Computed values

formula; space group; case; method; calculated band gap [eV]
Rh4CuZnGa2; P4/mmm, #123; P4/mmm configuration, 100% heteroatomic pairs; PBEsol+DMFT; 0.00